Compound	Space group	Functional	Result
C₁₆H₁₈FNO₂	C2	r2SCAN+rVV10 shifted to the HSE06 gap	photon energy hν at the 1 per micron onset of direct absorption 5.11 eV; theoretical absorption edge offset above Eg 0.05 eV; photon energy hν at the 10 per micron onset of direct absorption 5.33 eV; 589 nm absorption coefficient due to k-conserving transitions 0.00 per μm; limiting efficiency of a 0.5-micrometre-thick solar cell based on the direct absorption spectrum 0.0 %
TiSnS₃	Pnma	r2SCAN+rVV10	sulfur 3p band centre (filled states only, valence band top at zero) -3.11 eV
Rb3CrF6	Fm-3m	r2SCAN+U	single-crystal elastic constant C11 94.2 GPa; single-crystal elastic constant C12 12.7 GPa; single-crystal elastic constant C44 0.8 GPa
ZnNiCr₄O₈	Cm	r2SCAN+U	E_hull 12 meV/atom; crystallographic density Dx 5.28 g cm⁻³
C₁₈H₃₆B₂₀Cu₂	P1̄	r2SCAN+rVV10 shifted to the HSE06 gap	long-wavelength limit of the optical refractive index n∞ 1.82; electronic contribution to the dielectric constant 3.30; 589 nm refractive index 1.85; birefringence Δn at long wavelengths 0.116; Δn at 589 nm 0.136; Vd 30
BaZnTeO₅	C2/c	DFT-r2SCAN	effective electron mass at 11° to the [101] direction 0.34 m_0; electron effective mass along [010] 0.35 m_0; effective electron mass at 7° to the [101̄] direction 0.41 m_0
Nb₆PtAl	Pm3̄	DFT-r2SCAN	volume scaling exponent of the magnetic moment -0.68; incompressibility K 192 GPa
Ac(SeO₃)Cl	Pnma	DFT-r2SCAN	average Ac Bader charge 2.39 e; average Se Bader charge 2.10 e; average Cl Bader charge -0.80 e; average O Bader charge -1.23 e